With DFT (r2SCAN), we obtain for Sr2GdOsO6 [P21/c] a mean atomic spin moment of gadolinium including its induced spin density of 6.97 Bohr magnetons and a mean atomic spin moment of osmium including its induced spin density of 2.87 Bohr magnetons.
With DFT (r2SCAN), we obtain for Mg₃Ag₂Ga₂ [Immm, #71] a bandwidth of hyperbolic dispersion of 0.00 eV and a mean ε2 over 800–2500 nm (interband only, no Drude term) of 45.
With DFT (r2SCAN), we obtain for Hf₅TiRu₄ [P4/mmm, #123] a bulk modulus of 172 GPa.
Calculations on La2CoSi [R3m] with r²SCAN+rVV10 (remark: elastically unstable) yield a crystallographic density D_x of 5.62 g/cm³.
Calculations on ScMg2Rh4In [P4/mmm] with DFT (r2SCAN) yield an EFG tensor eigenvalue V_zz for In of 0.91 ×10²¹ V/m², a η_Q(In) of 0.00, an abs(C_Q) for In of 17.0 MHz and a highest ν_NQR(In) of 2.83 MHz.
With DFT (r2SCAN), we obtain for Yb2Cu4As3 [P-62m] an ω_p of 1.82 eV, an rms Fermi velocity ⟨v_F²⟩^(1/2) of 2.25 ×10⁵ m/s, a ρ·λ of 35.8 ×10⁻¹⁶ Ω m², a minimum plasma energy ħω_p of 1.40 eV, a plasma frequency along the direction where it is highest of 2.46 eV and a ρ × λ (best axis) of 21.1 ×10⁻¹⁶ Ω m².
Calculations on C₈H₆O₅Pb [P2₁/c, #14] with hybrid DFT (HSE06) yield a theoretical lowest direct bandgap of 4.16 eV, a bandgap calculated with spin–orbit coupling (SOC) of 4.13 eV and a theoretical minimum direct band gap with spin-orbit coupling of 4.13 eV.
Calculations on NbOI₃ [C2, #5] with r²SCAN+rVV10 yield an average QTAIM charge of Nb of 2.18 e, an average QTAIM charge of O of -1.10 e and an average QTAIM charge of I of -0.36 e.
Calculations on Sb₈Se₉ [R3̄m, #166] with hybrid DFT (HSE06) yield a bandgap calculated with spin–orbit coupling (SOC) of 0.00 eV.
Calculations on C₆H₆ClN₅ [P2₁, #4] with r²SCAN+rVV10 yield a hole effective mass m_h* at 9° to the [101̄] axis of 20 m_e and an effective hole mass parallel to b of 21 m_e.
With r²SCAN with spin–orbit coupling, we obtain for V₂RhPd₂ [I4/mmm, #139] an orbital moment μ_L of V for spins parallel to the c axis of -0.008 Bohr magnetons and a V orbital moment for magnetization along [110] of -0.006 Bohr magnetons.
With DFT (r2SCAN), we obtain for Sc₃TeS [P2₁/m, #11] an elastic modulus c44 of 58.1 GPa, an elastic modulus c55 of 37.8 GPa, an elastic modulus c66 of 61.7 GPa, an elastic modulus c15 of 5.2 GPa, an elastic modulus c25 of 0.5 GPa and an elastic modulus c35 of -6.7 GPa.